Computed values

Compound, System, Functional, Remark, Result
"reconstructed, initially unterminated m-HfO2(001) with S substituting for O (11.4 per nm²)", "recoil ejection of S from the surface, primary knock-on atom S, 1.84 Å deeper than the outermost atom, 6 S–Hf bonds to the slab, directed along the normal toward vacuum, 1.06 nm² cell, 0 K", RPBE on r2SCAN geometries, not checked against measurements, energy to remove a neutral S atom to infinity without relaxation 5.63 eV
"α-cristobalite SiO2(101) with 4.9 single silanols per nm², then modified (added HF: 0.6 per nm²)", "recoil ejection of SiF from the surface, kick along the outward normal to the group SiF as a whole, which has 3 Si-O bonds to the surface and whose Si lies 3.13 Å below the highest atom, 1.63 nm² cell at 0 K", HSE06 on r2SCAN geometries, not checked against measurements, energy cost of removing a neutral SiF group with both fragment and surface held rigid 16.07 eV
Cl-modified Mo(100) (7.6 Cl nm⁻² added to the bare surface), "recoil ejection of MoCl2 from the surface, kick along the outward normal to the group MoCl2 as a whole with ligands that it shared with its neighbours, which has 9 Mo-Mo and 2 Cl-Mo bonds to the surface and whose Mo lies 2.03 Å below the highest atom, 0.79 nm² cell at 0 K", PBEsol on r2SCAN geometries, the same calculation in r2SCAN missed its lab check on differences between elements' cohesive energies, energy cost of removing a neutral MoCl2 group with both fragment and surface held rigid 10.16 eV